Calculated properties

BaAl2PtAu (I4mm) by PBEsol → calculated band-gap energy 0.0 eV
LaO2 (P-1) by PET-MAD-S 1.6 (machine-learned potential) → average volume per atom 16 Å3/atom
brownmillerite-type Sr₂In₂O₅, +2% uniaxial strain along [001], other dimensions held by HISS → calculated lowest direct bandgap 3.015 eV
CaYC₄ (Cmmm), +3% uniaxial strain along [001] by HISS → lowest optical phonon frequency at Γ (imaginary shown as negative) 100.6 cm-1
Sc₂PdAl₃ (R3̄m) by HSE06 → lowest optical phonon frequency at Γ (imaginary shown as negative) 124.9 cm-1
Cs₂AgAuCd₂Se₄ (C2/m) by SevenNet-0 (machine-learned potential) → average volume per atom 33 Å3/atom
Ca4SSe3 (Cmmm), -1.2% biaxial strain in the (001) plane by DD-RSH-CAM → calculated lowest direct bandgap 3.593 eV
SrBi2ZrO6 (R3), at 6 GPa by HSE06 → calculated lowest direct bandgap 4.184 eV
A15 V3Pt (Pm-3n) by PBEsol+DMFT → calculated band-gap energy 0.0 eV; vs experimental value: band gap = 0 eV (A15, a metal, no gap)
Ca2AgSi (Fm-3m) by r²SCAN → theoretical density 3.777 g/cm^3, mean distance to the closest neighbouring atom 3.136 angstrom, a-axis length 7.243 angstrom, average of the 8 shortest interatomic distances from the Ca site 3.136 angstrom
Y₄In₂O₉ (Cm) by WC (remark: doubtful) → orientationally averaged effective hole mass (harmonic average) 2.127 m_0
ZnIn₂SnO₆ (R3̄) by HSE06 → calculated lowest direct bandgap 2.829 eV
Cu₃Mn (R3̄m) by PBEsol+DMFT (remark: not the ground state) → largest local d moment surviving at long times in the paramagnet 3.506 μB, maximum equal-time d-shell moment 3.643 μB
GaAl₂BN₄ (I4̄), -2% biaxial strain in the (001) plane by AM05 → calculated lowest direct bandgap 3.128 eV
Ta2MoWC2 (P3m1) by r²SCAN → average volume per atom 13 Å3/atom
RbLiCdTe2 (I-4m2) by PET-MAD-S 1.6+D3(BJ) (machine-learned potential) (remark: without LO-TO splitting) → highest Γ-point phonon frequency 270 cm-1